Computed values

According to r2SCAN, AlB3N4 in P-43m (at 16 GPa) has a volume of 7 Å³/atom.
According to r2SCAN, HfV2N in P4/nmm (on the lattice of HfTa2N) (remark: doubtful) has a net moment of 0.2 μB/atom.
According to r2SCAN, Sr2Fe2OS2Cl2 in I4/mmm has a volume of 19 Å³/atom.
According to optB88-vdW, SrCaPt2Ge2Si4 in Amm2 has a calculated band gap of 0.0 eV.
At the N12-SX level, Ag3In in P-6m2 (on the lattice of Ag3Al) shows a density of states within about 0.2 eV of the Fermi level of 0.154 states/eV per atom and a mean Fermi velocity of 14.29 10⁵ m/s.
At the r2SCAN level, gamma′-tetracobalt nitride shows a volume of 10 Å³/atom.
At the BLYP level, Mg3HgS2Se2 in Pmm2 (remark: doubtful) shows a hole mass (harmonic mean over directions) of 0.886 m_e.
According to PBEsol, Rh2Sn3Pb in Fmm2 (at 12 GPa) has a calculated band gap of 0.0 eV.
According to r2SCAN, C49 hafnium disilicide has a density of states within about 0.2 eV of the Fermi level of 0.233 states/eV per atom.
According to r2SCAN+D3(BJ), LiZn2ScO4 in I-42m has a volume of 12 Å³/atom.
According to r2SCAN, Cu2CdSnTeS3 in Cm has an energy of formation of -0.5 eV/atom.
At the PBEsol level, Ta4AlGe in I422 shows a bulk modulus of 204 GPa.
According to OFR2, PbZnSe2 in P63mc has a hole mass (harmonic mean over directions) of 0.494 m_e.
At the r2SCAN level, Pb4GeSn3 in P-43m shows a density of 7.064 g/cm³, a mean distance to the nearest neighbour of 2.838 Å, a lattice constant a of 6.662 Å and a mean distance from the Pb site to its 4 nearest neighbours of 2.886 Å.
At the SevenNet-0 (machine-learned potential) level, Zr3Ti3CoSe2 in P-62m shows a shear modulus (Hill average) of 22.19 GPa, a Young's modulus (Hill average) of 62.15 GPa, an elastic constant C11 of 113.8 GPa, an elastic constant C12 of 94.38 GPa, an elastic constant C13 of 91.66 GPa and an elastic constant C33 of 162.9 GPa.
At the AM05 level, ZnLaYAl in F-43m shows a density of states within about 0.2 eV of the Fermi level of 0.853 states/eV per atom and a mean Fermi velocity of 2.802 10⁵ m/s.
At the r2SCAN+D3(BJ)-ATM level, SrHfO3 in C2/m shows a static permittivity of 12. In experiments on SrHfO3 (Pnma), the static permittivity is 31 (ceramic, at 1 MHz).
According to r2SCAN, Co2RhNi3Mg6 in Immm (+1% biaxial strain in the (001) plane) has a density of states within about 0.4 eV of the Fermi level of 0.647 states/eV per atom, an energy relative to the unstrained cell of 1.894 meV/atom and a mean in-plane stress, positive in tension of 2.115 GPa.
At the PET-OMat-S (machine-learned potential) level, FeAl2Si in P63/mmc shows a lowest optical phonon at the zone centre (negative if imaginary) of 144.1 cm⁻¹.
At the HSE12 level, NaLaVO4 in P4/nmm (remark: not the ground state) shows a largest spin moment on one atom of 0.774 μB.
According to PBEsol, VMn3Ge2C2 in P3m1 has a net moment of 0.7 μB/atom.
At the optPBE-vdW level, PbB2SnO6 in R-3 (+1% uniaxial strain along [0001]) shows an energy relative to the unstrained cell of 0.198 meV/atom and a uniaxial stress, positive in tension of 0.708 GPa.
At the HSE06 level, Y2ScInO in P4/mmm shows a density of states within about 0.2 eV of the Fermi level of 0.603 states/eV per atom.
According to r2SCAN, MnPtNi4 in Cmmm (+1.5% uniaxial strain along [100]) has a lattice constant a of 3.694 Å, a lattice constant b of 10.66 Å, a lattice constant c of 3.642 Å, a density of 11.22 g/cm³, a mean distance to the nearest neighbour of 2.493 Å and a shortest distance from Pt to its first shell of neighbours of 2.592 Å.
At the PBEsol level, Cs2Ag2TiS4 in C222 shows an energy of formation of -1.1 eV/atom.
At the optB88-vdW level, BaRh2GaAs in I4mm (-0.5% biaxial strain in the (100) plane) shows a volume of 22 Å³/atom.
At the r2SCAN level, TiVSi2 in Pmc21 shows a density of 4.649 g/cm³, a mean distance to the nearest neighbour of 2.434 Å, a lattice constant a of 3.626 Å, a lattice constant b of 4.875 Å, a lattice constant c of 6.264 Å and a mean distance from the V site to its 7 nearest neighbours of 2.557 Å.
According to TASK, Ag2AlBTe4 in I-4 has a calculated band gap of 2.0 eV.
At the GW (G0W0 from r2SCAN) level, PtS in P42/mmc (+1% uniaxial strain along [100]) shows a calculated band gap of 1.3 eV. Measurements on unstrained PtS (P42/mmc) find an optical gap of 0.8 eV (298 K).
According to DD-r2SCANH, Cd3In3P3Se2S in Cm (at 1 GPa) has a calculated smallest direct gap of 1.762 eV.
According to PBEsol, CaLiScIn in F-43m (on the lattice of CaMgScIn) (remark: without LO-TO splitting) has a top optical phonon of 276 cm-1.
At the r2SCAN+D4 level, Na4H2O2BrCl in Pm shows a mean electronic relative permittivity of 2.459 and a long-wavelength refractive index (mean over directions) of 1.568.